Computed values

- HfZr (P-6m2), (10-11) surface: the study of a molecule's splitting in DFT (r2SCAN, on a path from the gas that only a learned potential relaxed) (remark: on the Zr side of (10−11)) r2SCAN activation energy for H2 dissociation from the gas phase 0 eV
- Ca3Ge3Pd (Cmcm), (0 2 1) surface: DFT (r2SCAN) (remark: on (021), with the saddle 0.08 eV below the gas) r2SCAN activation energy for H2 dissociation from the gas phase 0 eV
- AuCu6 (R-3m), (10-17) surface: DFT (r2SCAN) (remark: on (10−17), next to Cu) r2SCAN activation energy for H2 dissociation from the gas phase 0.302 eV, H2 dissociation TS energy (r2SCAN) 0.30 eV
- AlHf3N (Cmcm), (1 3 0) surface: DFT (r2SCAN) (remark: on (130), with the saddle 0.48 eV below the gas) r2SCAN activation energy for H2 dissociation from the gas phase 0 eV
- Nd5Rh8Sn15 (Pm), (0 0 1) surface: DFT (r2SCAN) (remark: on the Sn side of (001), next to Rh) r2SCAN activation energy for H2 dissociation from the gas phase 0.242 eV, EFS(H2 dissociation, adjacent fragments, r²SCAN) 0.08 eV, H2 dissociation TS energy (r2SCAN) 0.24 eV
- HgZnO2 (C2/c), (101) surface: DFT (r2SCAN) (remark: on (101), nearest to O and Zn) r2SCAN activation energy for H2 dissociation from the gas phase 0.237 eV, activation barrier Ea for H2(ads) dissociation calculated with the r2SCAN functional 0.32 eV, H2 dissociation TS energy (r2SCAN) 0.24 eV, EFS(H2 dissociation, adjacent fragments, r²SCAN) -0.07 eV
- Cs2Au3Sn (Pmma), (101) surface: DFT (r2SCAN) (remark: on (101), next to Au) r2SCAN activation energy for H2 dissociation from the gas phase 0.775 eV, H2 dissociation TS energy (r2SCAN) 0.78 eV
- DyZnPO (R-3m), (0001) surface: DFT (r2SCAN) (remark: on (0001), next to P and Zn) r2SCAN activation energy for H2 dissociation from the gas phase 1.187 eV, EFS(H2 dissociation, adjacent fragments, r²SCAN) 0.96 eV, H2 dissociation TS energy (r2SCAN) 1.19 eV
- Ag2HgGeTeS3 (Cm), (010) surface: DFT (r2SCAN) (remark: on (010), next to Hg and S) r2SCAN activation energy for H2 dissociation from the gas phase 0.824 eV, H2 dissociation TS energy (r2SCAN) 0.82 eV
- CeTe2S (Cmcm), (010) surface: DFT (r2SCAN) (remark: on (010), next to Te) r2SCAN activation energy for H2 dissociation from the gas phase 2.37 eV
- FeMn6N2Zn (P4/mmm), (0 0 1) surface: DFT (r2SCAN) (remark: on the MnZn side of (001), next to Mn) r2SCAN activation energy for H2 dissociation from the gas phase 0.33 eV, H2 dissociation TS energy (r2SCAN) 0.33 eV